Computed values

1. 1T-PtS2 [P-3m1]: r2SCAN+rVV10 ΔH_f -0.44 eV per atom; vs observed: formation enthalpy = -110.1 kJ/mol (298 K)
2. strontium telluride SrTe3 [P-421m]: r2SCAN+rVV10 volume per atom 33.0 Å3/atom
3. CdPtTe2Cl2 [P-3m1]: DFT-HSE06 electron density-of-states effective mass (HSE06) 3.96 m_e, n-type Fermi surface complexity factor N_v*K* from HSE06 17.9, HSE06 electron effective mass along the lightest direction 0.40 m_e, HSE06 electron effective mass along the heaviest direction 7.28 m_e, smallest HSE06-calculated vertical energy difference between the electron band and the next band near the CB edge 0.59 eV, assured n-type complexity factor calculated with the HSE06 hybrid functional 7.4
4. K2GeH2(02-1) surface [P-1]: DFT-r2SCAN (remark: perhaps lowered by a distortion) specific surface energy 0.15 J m⁻²
5. TaNb5Sn2 [P-4m2], spin-orbit: if heavy: Eliashberg theory (on r2SCAN's linear response, with PBEsol's spin-orbit correction) intrinsic coherence length ξ_0 (r²SCAN, SOC-corrected where applicable) 6 nm, relative width of the superconducting gap distribution on the Fermi surface in r2SCAN, with any spin-orbit coupling correction 37 %, λ × mean-squared phonon energy from r2SCAN (SOC correction included, if any) 387 meV²
6. beryllium platinum sulfide BePt4S5 [P42/m], (111)-oriented surface: DFT-r2SCAN specific surface energy 0.93 J m⁻²
7. lead palladium oxide [Imma]: DFT-r2SCAN theoretical density 9.41 g/cm^3, energy above the convex hull of competing phases -5 meV/atom, E_coh 4.06 eV per atom, DOS at E_F 0.01 per eV per atom
8. bismuth aluminum oxide Bi5Al2O12 [C2/m]: Meep, on r2SCAN extinction ratio of the wire-grid polariser at a wavelength of 248 nm 18.0 dB, wire-grid transmission for the passed polarisation at 248 nm 56 %
9. scandium tantalum boride Sc5Ta2B12 [P2/m]: DFT-r2SCAN net magnetic moment μ 0.00 μB/atom
10. Li2LaScCd2BiSbAs2 [P3m1]: DFT-r2SCAN modulus of rigidity (G) 32 GPa, Young's modulus of elasticity 79 GPa
11. Bi2Nb8O7 [I4/mmm]: DFT-r2SCAN bulk modulus B 84 GPa
12. CeCo4B4-type HoRh4B4: DFT-r2SCAN volume per atom 11.6 Å3/atom